Pb grain-boundary diffusion in fcc Rh along the Σ5 (310)[001] symmetric tilt boundary by PBEsol (remark: the same calculation in r2SCAN missed its lab check) => migration barrier of the pair of substitutional Pb and a vacancy on Rh sites (along [001]) 1.71 eV, migration barrier of the pair of substitutional Pb and a vacancy on Rh sites (along [1-30]) 1.93 eV, migration barrier of the Pb interstitial or interstitialcy (along [001]) 1.55 eV